DFT (PBEsol) run on TaSi2 (P6222), antisite disorder, long-range order parameter 0.76, where 1 is ordered and 0 random finished: smallest nearest-neighbour separation between tantalum atoms = 2.66 Å, minimum Ta–Si nearest-neighbor distance = 2.50 Å, smallest nearest-neighbour separation between silicon atoms = 2.36 Å
r2SCAN+rVV10 run on monolayer of In2Se3 based on the α-In2Se3 structure, at -4% biaxial strain, uniform polarization reversal at fixed lattice, starting with the fourfold metal below and sixfold above, s is the path length over all atoms (remark: not checked against measurements) finished: energy relative to the start at s = 5.47 Å = 0 meV per 5-atom cell
ωB97M-V//ωB97X-D3(BJ) run on the gas-phase ligand exchange GeCl4 + Zn(C2H5)2 → GeCl3CH2CH3 + Zn(C2H5)Cl (remark: not checked against measurements) finished: singlet TS enthalpy relative to isolated reactants (T = 298 K) = 61.8 kJ mol⁻¹
rev-vdW-DF2 run on Ir(acac)(CO)2 adsorbed on Ir(111) precovered with 6.2 CH3 per nm², 1.61 nm² cell, acac: acetylacetonate (remark: a rough estimate, and no saddle; the path's top lies elsewhere) finished: penetration barrier through the adlayer, relative to the gas-phase molecule = 0.15 eV
detailed balance with unit sticking on rev-vdW-DF2 run on c-C(CH3)CH2CH2CH2CH2CH/Mo(110) (remark: this method missed its lab check on binding energies) finished: log10 k_des (s⁻¹) at 200 °C = 1.7, log10 k_des (s⁻¹) at 300 °C = 4.6, log10 k_des (s⁻¹) at 400 °C = 6.7
r2SCAN on HSE06 geometries run on m-HfO2, Ni-on-Hf substitution, charge -2, spin 1, about C1 symmetry, nucleus: Ni with 4 O at 1.97 to 2.20 Å, part of the defect and with the most spin (remark: transition-metal guests' couplings missed their lab check; much of the isotropic part may be the PAW potential's error; the orbital term is left out, and may be large) finished: Fermi contact term for ⁶¹Ni = 63.5 MHz
optB88-vdW//rev-vdW-DF2 run on NiCl2(ads) on NiSi2(111) with Si termination (remark: the same calculation in rev-vdW-DF2 missed its lab check) finished: adsorbate binding energy (negative = attractive) = -3.18 eV, formation energy relative to Ni(s), HCl(g) and H2(g) = -1.91 eV
r2SCAN-D4//ωB97X-D3(BJ) run on GeF(OH)3(g) dissociating to GeF(OH)2(g) and OH(g) (remark: not checked against measurements) finished: bond dissociation energy (BDE) at 0 K = 4.21 eV
DFT (r2SCAN) run on amorphous InGaZnO4, O atom (bonded to 1 In, 1 Ga and 1 Zn; to 2 In, 1 Ga and 1 Zn without the defect; 2.34 Å from the defect) at an O vacancy (charge +2; the missing O was bonded to 1 In, 1 Ga and 2 Zn; nearest metals Zn at 2.2 Å, Zn at 2.4 Å, In at 2.4 Å, Ga at 3.0 Å and In at 3.6 Å) (remark: not checked against measurements; a learned potential made the glass; includes a lasting rearrangement of the glass; without the cell's charged background, about 0.2 eV higher per unit of positive charge; with the core hole its sign may differ) finished: O 1s binding energy shift without final-state effects, relative to the O average in the defect-free film = -0.03 eV, initial-state O 1s core-level binding energy shift relative to the same atom in the defect-free structure = 0.10 eV
rev-vdW-DF2 run on elementary step NH2N* + * → NH2* + N* on W(110) finished: length of the breaking N-N bond at the TS = 1.79 Å, absolute value of the transition-state imaginary frequency, frozen slab = 533 1/cm, q_ads(TS), net Bader charge = -1.11 e, ΔZPE‡ (forward) = -0.08 eV
hybrid DFT (HSE06) run on alpha-Al2O3 (R-3c), N-on-O substitution, ground-state structure at each charge state q (remark: not checked against measurements) finished: relaxation volume ΔV_rel of the 0 charge state = 2.3 Å^3
DFT (r2SCAN) run on monoclinic Ga2O3, Br-on-O substitution, Wyckoff position 4i, 3-fold coordinated by Ga, average bond length 1.91 Å finished: Bader charge on Br for defect charge state q = +2 = -0.29 e, Bader charge on Br for defect charge state q = +1 = -0.54 e